Calculated properties

With DFT-PBEsol, we obtain for chromium-doped wurtzite AlN (50% of cation sites) (0 GPa, one Al24Cr24N48 quasirandom supercell, spatially uniform +P to −P switching through P6_3/mmc) (remark: not checked against measurements; an electronic state is unsure; a structure has almost no gap, so the k-mesh may be too coarse) an E_reversed − E_initial (dopants fixed in place) of -2.6 meV per formula unit. Calculations on Y,Ta-codoped polar orthorhombic ZrO2 (Pca2₁) with 3.12% Y and 3.12% Ta on the cation sites (zero stress, single Zr30YTaO64 SQS cell, homogeneous polarization switching with polar and spacer layers interchanged) with DFT (LDA) (remark: not checked against measurements) yield an E_reversed − E_initial (dopants fixed in place) of -0.1 meV per formula unit and a half the switched polarization along c of 56.1 μC/cm2. Calculations on Mo-doped polar orthorhombic (Pca2_1) ZrO2 with Mo on 12.5% of the cation sites and compensating vacancies on 6.25% of the cation sites (zero stress, single Zr26Mo4O64 SQS cell, homogeneous polarization switching with polar and spacer layers interchanged) with r2SCAN+rVV10 (remark: not checked against measurements) yield an E_reversed − E_initial (dopants fixed in place) of 7.9 meV per formula unit and a half the switched polarization along c of 40.4 μC/cm2. With DFT (r2SCAN), we obtain for polar orthorhombic (Pca21) Hf0.5Zr0.5O2 with Al on 6.25% of the cation sites and compensating vacancies on 1.56% of the O sites ((001) film at 0% biaxial strain, one quasi-random Hf15Zr15Al2O63 cell, uniform polarization reversal with the polar and spacer layers swapping roles) (remark: not checked against measurements) an E_reversed − E_initial (dopants fixed in place) of 19.8 meV per formula unit and a half the switched polarization along c of 39.7 μC/cm2.